Simulation summary

PBEsol run on MgVCo2 [P4/mmm], (110) surface, 8.1 Å film finished: net moment = 0.02 μB per atom
HISS run on NaMgCuF6 [#149] finished: net moment = 0.22 μB per atom
PBEsol run on Rh2Ni3, (0001)-oriented film, about 10 Å thick ({111} on the underlying cubic axes), with Co for the outermost Ni finished: net moment = 1.15 μB per atom
r2SCAN run on CaNi2O5 (100) surface [#59], 7.2 Å film finished: net moment = 0.25 μB per atom